Simulation summary

According to r²SCAN, orthorhombic Sr3Ag2Sn3 in Cmcm has a D(EF) of 0.44 per eV per atom.
According to r²SCAN, the 119Sn Mössbauer spectrum of hexagonal Sr2Zn2SnSi in P-6m2 has a chemical isomer shift of tin relative to SnO2 or CaSnO3 of 1.74 mm/s and a quadrupole splitting ΔEQ of Sn of -0.02 mm/s.
At the r²SCAN level, hexagonal Y3Mg3RhCu2 in P-62m shows a B0 of 68 GPa.
According to r²SCAN, HfPtAg in P4/nmm has a CIE L* of 72, a CIELAB a* of -2, a b* (CIELAB color) of -4 and a chroma (C*ab) of 5.
According to r²SCAN, tetragonal CoZn8 in I4/mmm has a ρ × λ (worst axis) of 17.8 ×10⁻¹⁶ Ω m².
According to r²SCAN, tetragonal Ta3RhPt2 in P4/mmm has an intensity reflection coefficient at 450 nm of 57 %, an intensity reflection coefficient at 550 nm of 60 %, an intensity reflection coefficient at 633 nm of 60 % and an intensity reflection coefficient at 650 nm of 60 %.
At the r2SCAN+U level, cubic Ba2YMnO6 in Fm-3m shows a mean atomic volume of 14 Å3/atom.
According to r2SCAN+rVV10, orthorhombic Sn2SbSe3 in Immm has a first-neighbor distance r(Sb–Se) of 2.92 Å and a first-neighbor distance r(Sn–Se) of 2.96 Å.